Calculated properties

Q: What does DD-r2SCANH give for a phosphorus substitutional on sulfur (P_S) (site 3 of 3) in orthorhombic Ba2HgS3 (space group Pnma) (8.33% P-doped) (remark: doubtful)?
A: The theoretical largest energy gap near the Fermi level is 0.976 eV.

Task: estimate the SevenNet-0 (machine-learned potential) result for monoclinic Y6GeTe3Se2(010) (space group C2/m) (6.2 Å thick).
Answer: surface formation energy 0.61 J m-2

Q: What does r2SCAN+rVV10 give for Pd substituting for Se (site 1 of 2) in epsilon-InSe (space group P-6m2) (1 in 16)?
A: The substitution energy E_sub is 1.75 eV.

Task: estimate the GGA-PBEsol result for tetragonal Zr5RuFe4(110) (space group P4/mmm) (4.5 Å thick).
Answer: work function Φ 3.78 eV

Q: What does GGA-PBEsol give for orthorhombic ordered AgTe0.5S0.5(110) (space group Cmc21) (4.1 Å thick)?
A: The mean NN distance is 2.413 Å, the slab thickness d between the centres of the outermost atoms is 3.191 Å and the minimum nearest-neighbour distance is 2.364 Å.

Q: What does r²SCAN give for In substituting for Al (site 3 of 3) in Sc2GaAl3N6 (space group P4mm) (1 in 12)?
A: The substitution energy E_sub is 3.29 eV.

Q: What does r²SCAN give for Ni substituting for Cu in Y2CuAl3 (space group P3m1) (1 in 4)?
A: The electronic density of states near the Fermi level (within about 0.4 eV) is 0.515 states/eV per atom.

Task: estimate the vdW-DF-C09 result for monoclinic V3PtN(100) (space group C2/m) (13.2 Å thick) (remark: doubtful: it includes the strain energy of another functional's geometry).
Answer: surface formation energy 3.12 J m-2

Q: What does GGA-PBEsol give for the (110) surface of ScHfCo2 (space group P4/mmm) (8.8 Å film)?
A: The net spin moment is 0.02 μ_B/atom.

Task: estimate the PET-OMat-S (machine-learned potential) result for a neutral vacant vanadium site (Va_V) in cubic ZrTaV4 (space group F-43m) (24-site supercell, all Δμ = 0 relative to the elemental phases).
Answer: ΔE_f 2.29 eV

Q: What does r²SCAN give for rhombohedral ZnRhF6(10-10) (space group R-3) (7.2 Å thick)?
A: The mean NN distance is 1.885 Å, the slab thickness d between the centres of the outermost atoms is 7.975 Å and the minimum nearest-neighbour distance is 1.760 Å.

Task: estimate the DFT-LDA result for a (110) film of Zr2Al3 (about 9 Å thick ({210} on the underlying cubic axes)).
Answer: work function Φ 3.87 eV

Task: estimate the PET-OMAD-S (machine-learned potential) result for triclinic Ir4SnP11 (space group P1) (middle impurity pair).
Answer: E(pair) − E(isolated defects) -0.217 eV

Task: estimate the GGA-PBEsol result for B substituting for Ge in CaGeO3 perovskite (space group Pnma) (1 in 8).
Answer: cell spin magnetic moment 1 Bohr magnetons and maximum site-projected spin moment 0.374 Bohr magnetons

Q: What does DFT-LDA give for cubic Ti2MoPd (space group Fm-3m) (remark: doubtful: it includes the strain energy of another functional's geometry)?
A: The E_f is -0.42 eV atom⁻¹.

Task: estimate the WC result for nickel.
Answer: net spin moment 0.60 μ_B/atom
In experiments on it, the saturation moment per atom is 0.616 μB (fcc, ground state, T = 0).

Q: What does mBEEF give for rhombohedral ordered Cd0.2Hg0.4Zn0.4Te(010) (space group R3m) (6.7 Å thick) (remark: doubtful: it includes the strain energy of another functional's geometry)?
A: The surface formation energy is 0.19 J m-2.

Q: What does GGA-PBEsol give for a slab cut parallel to the (001) plane of MgZrSn (~8 Å thick, indexed on the ordered crystal's axes, outermost Sn replaced by Si) (remark: doubtful)?
A: The electronic density of states near the Fermi level (within about 0.2 eV) is 1.232 states/eV per atom.

Task: estimate the HSE result for a neutral As vacancy (site 1 of 2) in In2Al2PAs3 (space group Amm2) (32-atom cell).
Answer: theoretical largest energy gap near the Fermi level 1.071 eV and theoretical energy gap between occupied and unoccupied states 0.000 eV

Task: estimate the r²SCAN result for tetragonal Ga4NPAs2(100) (space group I-42m) (10.6 Å thick).
Answer: valence band maximum below the vacuum level 4.82 eV

Q: What does r²SCAN give for monoclinic ordered YSc0.5Ga0.5N2 (space group C2/m)?
A: The mean atomic volume is 12.6 Å³/atom.

Q: What does GGA-PBEsol give for tetragonal ZrCoCu2 (space group I4/mmm)?
A: The mean atomic volume is 13.2 Å³/atom.

Task: estimate the GGA-PBEsol result for rhombohedral ZnAlAsSe(11-20) (space group R3m) (6.0 Å thick).
Answer: EA 4.58 eV

Task: estimate the DSH result for a lead substitutional on iron (Pb_Fe) in rhombohedral ordered Cs2K0.5Li0.5FeF6 (space group R-3m) (on 1 of 4 sublattice sites).
Answer: theoretical energy gap between occupied and unoccupied states 3.763 eV, cell spin magnetic moment 16 Bohr magnetons and maximum site-projected spin moment 4.462 Bohr magnetons

Q: What does r²SCAN give for a chlorine substitutional on tellurium (Cl_Te) in monoclinic Cu2HgGeSe2Te2 (space group C2) (on 1 of 8 sublattice sites)?
A: The substitution energy E_sub is -0.10 eV.

Task: estimate the PBEsol+DMFT result for tetragonal Ru4FeIr4(110) (space group I4/mmm) (11.3 Å thick).
Answer: largest persistent d-electron local moment in the paramagnet 1.415 Bohr magnetons, largest instantaneous d-shell moment m_inst 2.243 Bohr magnetons and quasiparticle mass enhancement 1.667

Q: What does r²SCAN give for tetragonal ordered Sc0.2In0.8N(100) (space group I4/m) (14.6 Å thick)?
A: The mean NN distance is 2.231 Å, the slab thickness d between the centres of the outermost atoms is 13.99 Å and the minimum nearest-neighbour distance is 2.135 Å.

Task: estimate the LAK result for orthorhombic Co4CN (space group Fdd2) (remark: doubtful: it includes the strain energy of another functional's geometry).
Answer: E_f 0.46 eV atom⁻¹

Task: estimate the HSE12s result for orthorhombic SrPdIn2Ga2 (space group Cmc21).
Answer: theoretical E_g 0.00 eV

Task: estimate the HSE result for the (010) surface of YZr5N6 (space group C2/m) (4.9 Å film).
Answer: work function Φ 2.80 eV

Task: estimate the SevenNet-l3i5 (machine-learned potential) result for a fluorine substitutional on oxygen (F_O) (site 3 of 4) in monoclinic Mg3Zn4O7 (space group C2) (on 1 of 14 sublattice sites).
Answer: substitution energy E_sub -0.26 eV

Task: estimate the r2SCAN+D3(BJ) result for a boron substitutional on sulfur (B_S) (6-fold site) in hexagonal trivanadium tetrasulfide (space group P63/m) (on 1 of 16 sublattice sites).
Answer: electronic density of states near the Fermi level (within about 0.4 eV) 0.524 states/eV per atom